Simulation summary

Calculations on the (101) surface of TaSn2 (I4/mcm) (4.3 Å film) with optB88-vdW (remark: doubtful: it includes the strain energy of another functional's geometry) yield a surface energy of 0.9 J/m2.